Formula	Symmetry	Method	Remark	Result
orthorhombic Al1 H5 Li2	Cmcm	r2SCAN	-	cell volume per atom 9.4 Å^3/atom
hexagonal Al1 Fe1 S7 Tb3	P6₃	r2SCAN shifted to the HSE06 gap	4f levels left out	calculated absorption threshold measured from the band-gap energy 0.36 eV; direct absorption edge (α = 10 μm⁻¹) 3.59 eV; α_direct at λ = 589 nm 0.00 per μm; maximum theoretical PV efficiency for a 0.5-micrometer-thick absorber (direct absorption only) 3.8 %